[r²SCAN] Ta3W in No. 123, neutral v_Ta (next to 8 Ta), supercell of 32 atoms, under tungsten-rich conditions: formation energy = 2.79 eV
[PBEsol+SOC] B1 MgTe: calculated band gap = 0.16 eV [measured: MgTe (phase not stated): band gap 3.5 eV (approximate)]
[HSEsol+SOC] AuNb in No. 67, (100) facet, thickness t = 3.6 Å: density of states within about 0.2 eV of the Fermi level = 0.510 states/eV per atom
[HSE06] Ca2SnTe3 in No. 164, (11-20) facet, thickness t = 11.1 Å: calculated band gap = 1.26 eV
[LC-ωPBE] sodalite-type Al6Ca4O13, Hg_Al, substitution level 1/12 (remark: doubtful: the run may have ended in a false, metastable or unconverged electronic or spin state): calculated widest gap near the Fermi level = 5.584 eV, calculated gap between filled and empty levels = 0.000 eV
[PBEsol] LaO2 in No. 71, Zr_La, substitution level 1/10 (remark: doubtful): calculated widest gap near the Fermi level = 0.948 eV
[PBEsol] TiW2AgAl5 in Fmm2, (010) surface, 20.2 Å film: mean distance to the nearest neighbour = 2.619 Å, distance between the film's outermost nuclei = 18.32 Å, shortest distance between two atoms = 2.534 Å
[r2SCAN+SOC] GeN2Zr3 in No. 194: density of states within about 0.4 eV of the Fermi level = 0.329 states/eV per atom
[optB88-vdW] Sc2ZrN3 in P-3m1, (10-10) surface, 8.3 Å film: work function = 3.48 eV
[PBEsol] LuFe4Ge2, (100) film, about 10 Å thick, with Si for the outermost Ge: density of states within about 0.2 eV of the Fermi level = 0.758 states/eV per atom, spin polarisation near the Fermi level = -11.01 %, largest spin moment on one atom = 2.138 μB
[HSE06] CN3Ti2V2 in No. 166: density of states within about 0.4 eV of the Fermi level = 0.394 states/eV per atom
[MVS] GeTi3 in No. 63: calculated band gap = 0.00 eV